- trigonal Sr3Mg2Cu2P4 (P-3m1, no. 164): r2SCAN average volume of strontium atoms by Bader partitioning 18.6 Å3, average volume of magnesium atoms by Bader partitioning 6.4 Å3, average volume of copper atoms by Bader partitioning 17.3 Å3, average volume of phosphorus atoms by Bader partitioning 34.0 Å3
- cubic Y2NiIr (Fm-3m, no. 225): r2SCAN computed electronic band gap Eg with SOC included 0.00 eV
- orthorhombic CaZn10Al2 (Fmmm, no. 69): r2SCAN incompressibility 81 GPa
- tetragonal Ag2In2Bi (P4/mbm, no. 127): r2SCAN G 9.5 GPa, elastic modulus (E) 27.2 GPa, Poisson's coefficient ν 0.42, D_calc 9.28 g/cm3, bulk modulus B 57.3 GPa, universal anisotropy 1.0
- monoclinic Ag3OF (C2/m, no. 12): r2SCAN G 10.7 GPa, elastic modulus (E) 30.8 GPa, Poisson's coefficient ν 0.43, D_calc 8.00 g/cm3, bulk modulus B 76.9 GPa, universal anisotropy 1.2
- NiRuP6 (C2/m): r2SCAN occupation n_3d per Ni atom 8.7, centroid of the occupied Ni 3d PDOS (EF = 0) -3.44 eV, occupation n_4d per Ru atom 7.4, centroid of the occupied Ru 4d PDOS (EF = 0) -2.94 eV, occupation n_3p per P atom 3.4, centroid of the occupied P 3p PDOS (EF = 0) -4.49 eV
- trigonal ScPd2ZnAl2 (P-3m1, no. 164): r2SCAN computed band gap Eg 0.0 eV
- triclinic Ge2B2O5 (P1, no. 1): r2SCAN n-type DOS effective mass 1.7 m0, CB effective density of states at 300 K 5.5e+19 per cm³, energy separation between the two lowest conduction bands 0.54 eV, hole effective mass mh* 17 m0, effective hole mass for density of states calculations 13 m0, valence-band effective DOS at 300 K 1.2e+21 per cm³